According to r2SCAN, S-doped SiGe (F-43m, 7.3×10²⁰ cm⁻³, 3.12% of Ge sites substituted) (ordered alloy host, periodically repeated neutral impurities of -43m point symmetry, r2SCAN lattice of the dopant-free host) (remark: not checked against measurements; another form is close in energy, and other methods may prefer it) has an average S nearest-neighbor distance of 2.470 Å, a S off-center displacement of 0.00 Å, a ⟨d_NN⟩ of the replaced atom in the pure host of 2.402 Å, a mean linear eigenstrain of the cell of -0.022 %, a Δa/a per unit doping concentration of -0.31 Å3 and a calculated E_g(strained) − E_g(unstrained) for the dopant-induced lattice strain alone of -0.001 eV.